Formula & Space group & Case & Method & Remark & Result \\
\hline
HfTiSi2 & Pmn21 & neutral Hf vacancy, 32-atom cell, from the pure elements & DFT (r2SCAN) & doubtful: it includes the strain energy of another functional's geometry & defect formation energy 3.73 eV \\
rhombohedral PbMgSSe(11-20) slab & R3m & slab thickness = 6.1 Å & HSE06@PBE & - & computed smallest direct gap 1.446 eV \\
tetragonal ZnAs2 (zinc arsenide) & I4122 & - & DFT (r2SCAN) & - & highest zone-centre vibration of the computed cell 266.0 cm⁻¹ \\
trigonal TaWMoS6 (tantalum tungsten molybdenum sulfide) & P3m1 & - & r2SCAN+D3(BJ)-ATM & - & density of states within about 0.4 eV of the Fermi level 0.230 states/eV per atom \\